Simulation summary

Task: estimate the unimolecular rate theory on PBE0-D3(BJ) result for gaseous Ni(CH2CHCH2)Cp (10 Pa in 100 Pa of N2) (remark: the same calculation in ωB97M-V missed its lab check on main-group rates; the fastest channel needs a change of spin, so may be far slower).
Answer: log10 of an upper bound on the summed rates of all one-step unimolecular decomposition channels in s⁻¹ at 100 °C -16.1, log10 of an upper bound on the summed rates of all one-step unimolecular decomposition channels in s⁻¹ at 200 °C -8.6, log10 of an upper bound on the summed rates of all one-step unimolecular decomposition channels in s⁻¹ at 300 °C -3.6, log10 of an upper bound on the summed rates of all one-step unimolecular decomposition channels in s⁻¹ at 400 °C -0.2 and temperature at which the maximum estimate of the total one-step unimolecular dissociation rate reaches 0.01 s⁻¹ 345 °C